Simulation summary

Task: estimate the r²SCAN result for Ga2InAlN2As2 [Pm, #6] (under biaxial strain of +3% in the (001) plane).
Answer: strain-induced change in total energy 19.97 meV/atom and ⟨σ∥⟩ (tension positive) 5.993 GPa

Task: estimate the PBEsol result for ZnCdSn3O8 [Cm] (+0.5% uniaxial strain along [010]).
Answer: strain-induced change in total energy 0.229 meV/atom and uniaxial stress (tension positive) 1.125 GPa

Task: estimate the r²SCAN result for SnIn2MgO6 [R3, #146] (uniaxial strain ε = +1% along [1-100]).
Answer: strain-induced change in total energy 0.789 meV/atom and uniaxial stress (tension positive) 2.111 GPa

Task: estimate the optB88-vdW result for MgCdS2 [Pmn21, #31] (uniaxial strain ε = -2.4% along [001]).
Answer: strain-induced change in total energy 1.189 meV/atom and uniaxial stress (tension positive) -0.593 GPa

Q: What does r2SCAN+D3(BJ)-ATM+SOC give for Ta2O5 [C2/m] (+2% biaxial strain in the (100) plane)?
A: The strain-induced change in total energy is 6.940 meV/atom and the ⟨σ∥⟩ (tension positive) is 3.236 GPa.

Q: What does PBEsol give for tetragonal potassium azide (-3% axial strain along [100] at fixed cross-section)?
A: The strain-induced change in total energy is 2.292 meV/atom and the uniaxial stress (tension positive) is -1.564 GPa.

Q: What does PBEsol give for GaLiSSe [I212121, #24] (under biaxial strain of -2% in the (010) plane)?
A: The strain-induced change in total energy is 3.407 meV/atom and the ⟨σ∥⟩ (tension positive) is -1.315 GPa.

Task: estimate the PBEsol result for CuBS2 [I-42d] (+3% biaxial strain in the (110) plane, other dimensions held).
Answer: strain-induced change in total energy 22.35 meV/atom and ⟨σ∥⟩ (tension positive) 8.098 GPa

Task: estimate the PBEsol result for InSbF6 [C2/m, #12] (sheared by +0.75% between the [100] and [010] axes).
Answer: strain-induced change in total energy 0.043 meV/atom and shear stress τ 0.100 GPa

Task: estimate the PET-MAD-S 1.6 (machine-learned potential) result for Sr4As2ClBr [P2/m, #10] (under biaxial strain of -1% in the (100) plane).
Answer: strain-induced change in total energy 1.613 meV/atom and ⟨σ∥⟩ (tension positive) -0.763 GPa

Task: estimate the PBEsol result for Al2O3 (aluminium oxide) [R3m, #160] (under biaxial strain of +2.4% in the (10-10) plane).
Answer: strain-induced change in total energy 10.81 meV/atom and ⟨σ∥⟩ (tension positive) 7.757 GPa

Task: estimate the MACE-MPA-0+D3(BJ) (machine-learned potential) result for ReRb2CsO4 [I-4, #82] (biaxially strained by +2.4% in the (001) plane, cell otherwise fixed).
Answer: strain-induced change in total energy 7.014 meV/atom and ⟨σ∥⟩ (tension positive) 1.959 GPa